Crystal, Symmetry, Method, Result
Ag3Cr2O8, Cmce, r²SCAN, average Bader volume per Ag atom 15.8 Å³; average Bader volume per Cr atom 7.4 Å³; average Bader volume per O atom 14.1 Å³
Ruddlesden–Popper Sr3Rh2O7, -, r²SCAN, shortest Rh–O bond length 1.98 Å; shortest Sr–O bond length 2.42 Å
monoclinic TlGaF4, C2/c, r²SCAN, distance to the convex hull 0.0 meV/atom; E_coh 4.04 eV per atom; crystal density 6.70 g/cc; heat of formation with spin-orbit effects included -2.603 eV per atom
tetragonal ScNbCo2, P4/mmm, r²SCAN, electric field gradient V_zz at Sc -1.77 ×10²¹ V/m²; η of the EFG at Sc 0.00; Sc quadrupolar coupling constant C_Q (absolute value) 9.41 MHz; highest-frequency Sc NQR line 2.02 MHz; electric field gradient V_zz at Nb 3.75 ×10²¹ V/m²; η of the EFG at Nb 0.00